DFT results

[HSE06+D3] chalcopyrite CuBTe2: magnetization M = 0.00 μB/atom
[r2SCAN] Al7GaRu5 (I4mm): magnetization M = 0.00 μB/atom